Calculated properties

crystal, system, functional, remark, result
WOCl₃* on W(110), -, r2SCAN+rVV10//rev-vdW-DF2, the same calculation in rev-vdW-DF2 missed its lab check, "surface binding energy of the adsorbate, Eb (negative if bound) -5.44 eV; formation energy referenced to solid W and gas-phase HCl, H₂O and H₂ -5.63 eV"
AlMe3 adsorbed on β-Si3N4(0001) with 6.0 Si-H and 6.0 NH per nm², "molecular adsorption, coverage 0.67 nm⁻²", rev-vdW-DF2//r2SCAN+rVV10, "not checked against measurements; counts from the monomer, though the vapour can be largely dimers", "adsorption energy, negative when adsorption is favourable -0.87 eV"
H₂S on am-InGaZnO₄ with a surface OH concentration of 6.9×10¹⁴ cm⁻², "molecular adsorption, coverage 0.86 nm⁻²", r2SCAN+rVV10, "not checked against measurements; one small patch, and a learned potential made the glass; the surface is metastable, as it has a lower form; at best metastable, as a reacted form is lower in r2SCAN+rVV10", "adsorption energy, negative when adsorption is favourable -0.63 eV"
MeSH adsorbed on amorphous SiO2 with 4.1 OH per nm², "molecular adsorption, coverage 0.69 nm⁻²", r2SCAN+rVV10, "this method missed its lab check; one small patch, and a learned potential made the glass; the surface is metastable, as it has a lower form", "adsorption energy, negative when adsorption is favourable -0.65 eV"
"CF2 adsorbed on fluorinated α-Al2O3(0001), with 15.3 bridging F per nm²", "coverage 0.73 per nm², intact", RPA+rSE@PBEsol//r2SCAN+rVV10, not checked against measurements, "adsorption energy, negative when adsorption is favourable -0.14 eV"
"WF₆ on mono-H-terminated Ge(100)-(2×1), both dimer atoms carrying one H each", "molecular adsorption, coverage 0.78 nm⁻²", HSE06-D3//r2SCAN+rVV10, "not checked against measurements; the gap nearly closes, so it's sensitive to the cell and method", "adsorption energy, negative when adsorption is favourable -0.41 eV"
"pyridine adsorbed on hydroxylated monoclinic HfO2(-111), with 2.3 terminal OH and 2.3 bridging OH per nm²", "coverage 0.76 per nm², intact", rev-vdW-DF2//r2SCAN+rVV10, not checked against measurements, "adsorption energy, negative when adsorption is favourable -1.29 eV"
"SiMe3(NMe2) adsorbed on hydroxylated monoclinic ZrO2(-111), with 4.5 bridging OH per nm²", "molecular adsorption, coverage 0.75 nm⁻²", rev-vdW-DF2//r2SCAN+rVV10, not checked against measurements; a bond of the surface opens, "adsorption energy, negative when adsorption is favourable -0.76 eV"